According to DFT (PBEsol), PdPtAs4 (No. 5) (superlattice with a 2 + 2 repeat) has a mean interatomic distance between palladium and its 4 nearest neighbouring atoms of 2.423 Å and a mean interatomic distance between platinum and its 4 nearest neighbouring atoms of 2.424 Å.